[r2SCAN] AlAs in F-43m, in tension along [110], other stresses relaxed: length of the most stretched Al–As bond at 27.5% tensile strain = 2.739 angstrom, length of the most stretched Al–As bond at 28.1% tensile strain = 2.745 angstrom, length of the most stretched Al–As bond at 28.7% tensile strain = 2.749 angstrom, length of the most stretched Al–As bond at 29.4% tensile strain = 2.754 angstrom, length of the most stretched Al–As bond at 30% tensile strain = 2.759 angstrom, length of the most stretched Al–As bond at 31.2% tensile strain = 2.765 angstrom
[r2SCAN+rVV10] amorphous Na2Si2O5, reaction Si-O + H2O → Si-OH + H-O of one molecule with one Si-O bond, mean over 3 typical bonds (remark: barely checked against measurements; a learned potential made the glass; probably about 0.2 eV too low, to judge by coupled cluster on molecules; the search is unsure in glasses with a metal; at some sites the attacked bond doesn't fully break; at some sites it includes a lasting rearrangement of the glass; at some sites a higher saddle may lie on the way): TS energy (relative to the isolated molecule and bare glass) = 1.06 eV
[r2SCAN] amorphous In-Ga-Zn-O (In:Ga:Zn = 1:3:2), 36 Ga atoms, non-defective cell, melt-quench realization 7 (remark: not checked against measurements; a learned potential made the glass): average initial-state Ga 1s binding energy shift of the 28 atoms coordinated by 4 O, relative to the average over all Ga atoms = 0.01 eV, average initial-state Ga 1s binding energy shift of the 8 atoms coordinated by 5 O, relative to the average over all Ga atoms = -0.02 eV
[r2SCAN] interstitial-type H defect near the interface of a monoclinic HfO2(001) layer on non-crystalline SiO2, in monoclinic HfO2, 2.3 Å from interface 2, bonded to 1 O in the +1 charge state and to 2 Hf in the -1 charge state (remark: one site in one model; a metastable level in HSE06; its depth differs with its charge; the same calculation in HSE06 missed its lab check): ε(0/-1) − E_VBM (monoclinic HfO2) = 1.55 eV
[a collision-limit estimate on r2SCAN-D4//PBE0-D3(BJ)] the gas-phase reaction Fe(CO)4 → Fe(CO)3 + CO (remark: not checked against measurements; a ground state's spin is unsure): log10(k∞,max/s⁻¹) at 200 °C = 0.0, log10(k∞,max/s⁻¹) at 300 °C = 3.1, log10(k∞,max/s⁻¹) at 400 °C = 5.4
[optB88-vdW//rev-vdW-DF2] reaction Rh(acac)3* → Rh(CH3C(O)CHC(CH2)O)(acac)2* + H* on Rh(111) precovered with 15.9 Si per nm², 1.57 nm² cell, acac: acetylacetonate (remark: the same calculation in rev-vdW-DF2 missed its lab check on clean surfaces' barriers; it binds differently on the clean surface; the clean surface's cell may differ in width): change in transition-state energy from the clean surface, with both energies relative to the gas = 2.78 eV
[DD-RSH-CAM] ferroelectric LiTaO3 in R3c, Ru on Li's site (remark: a further charge may be stable): lowest stable charge state = -1 e
[LC-ωPBE-D3(BJ)/SMD//B3LYP-D4] the aqueous cleavage of the Si-O bond of Si(NHSiH3)(OSiH3)(OH)-OSiH3 (a cluster model of silicon oxynitride) by HF, 3 further explicit waters, etchant at 1 mol/L, associative path (remark: this method missed its lab check): free energy of activation ΔG_act (25 °C, max. rise from reactants or any prior minimum) = 56.9 kJ/mol, lg(k/s⁻¹) per bond from Eyring theory at 25 °C and c(etchant) = 1 mol/L = 2.8
[r2SCAN-D4/SMD//B3LYP-D4 with 12 explicit outer waters] the aqueous equilibrium [Zn(C2H8N2)(H2O)4]²⁺ + C2H8N2 ⇌ [Zn(C2H8N2)2(H2O)2]²⁺ + 2 H2O, ligand, in any protonation state: ethylenediamine (remark: the same calculation in ωB97M-V/SMD missed its lab check; the method's mean absolute error on like measurements is 1.9 log units; a structure keeps a stray imaginary mode): decadic logarithm of the complexation constant at 25 °C = 5.9
[ωB97M-V//ωB97X-D3(BJ)] gas-phase reaction Mo(cyclo[CH2CHCHCHCHCHCH])(CO)2 + SiH3OH → MoH(cyclo[CH2CHCHCHCHCHCH])(OSiH3)(CO)2, second reactant: a molecular model of a lone silanol, in its smallest model; surface modeled: silica (remark: not checked against measurements): ΔH‡ (298 K, singlet path, vs. separated reactants) = 2.5 kJ/mol
[transition-state theory on r2SCAN+rVV10] OH-terminated amorphous SiO2 (4.1 OH nm⁻²), reaction O-H* + SiH(NMe2)3 → O-Si(NMe2)3* + H2 (SiH(NMe2)3 = tris(dimethylamino)silane), in-plane cell area 1.45 nm², pressure of the gas 10 Pa (remark: this method missed its lab check on sticking probabilities; one patch of a glass that a learned potential made; the slab has a lower form; with estimated vibrations): log10 A (s⁻¹), reaction from the adsorbed state, 250 °C = 12.4, log10 of the first-order rate constant for reaction of the adsorbed species, in s⁻¹, at 250 °C = -3.1
[r2SCAN+rVV10//rev-vdW-DF2] CH4 on Al-terminated gamma-TiAl(110) (remark: the same calculation in rev-vdW-DF2 missed its lab check; the slab's lower magnetic state isn't used): Ead (negative = bound) = -0.11 eV
[r2SCAN+rVV10//rev-vdW-DF2] surface reaction Al(CH3)F2_ads → AlF2_ads + CH3_ads at the Al/Ir-terminated (110) surface of IrAl (remark: this method puts whole depositions too far uphill): reaction energy for separately adsorbed reactants and products = -0.12 eV
[LAK on r2SCAN geometries] amorphous In-Ga-Zn-O (In:Ga:Zn = 2:1:1), O atom (bonded to 3 In and 1 Ga; 2.61 Å from the defect) at interstitial H (charge -1; as H on metal; nearest metals In at 1.8 Å, In at 1.9 Å, Ga at 2.8 Å, In at 3.4 Å and Ga at 3.5 Å) (remark: such values missed their lab check; a learned potential made the glass; usually not the lowest form at this charge; the sign means little, as η is near 1): ¹⁷O NMR quadrupolar coupling parameter C_Q = 1.64 MHz
[RPBE//rev-vdW-DF2] reaction SiH3OC(CH3)(CHC(CH3)(O))* → acac* + SiH3* on Sc/Si-terminated ScSi(010) (axes c < a < b), acac: acetylacetonate (remark: the program warned about an electronic state; it probably has a faster way to split): ETS relative to the gas-phase reactant = -1.59 eV
[LAK on r2SCAN geometries] InAs (F-43m) with B on 3.12% of the In sites (5.6×10²⁰ cm⁻³), periodic array of neutral dopants, at the undoped r2SCAN+rVV10 lattice, no spin-orbit coupling (remark: not checked against measurements): scattering potential of the dopant for conduction electrons (product of cell volume and r.m.s. matrix element, wave vector change 0.90 Å⁻¹, 1.27 eV from the band edge) = 260 eV Å³